First-principles data

vacancy on an O site with F incorporated, near the interface of Al₂O₃ on GaAs(001) with Ga termination, 0.1 Å into the amorphous Al2O3 from interface 1, the upper cation-terminated (001) face of GaAs against Al2O3 / HSE (remark: one site in one model) / net magnetic moment (spin only) in charge state 0 1 μ_B / shortest bond length of the F atom, to Al, charge state 0 1.751 Å / IAO charge of the F atom, charge state 0 -0.50 e / largest atomic Hirshfeld spin population, on Ga, charge state 0 0.34 μ_B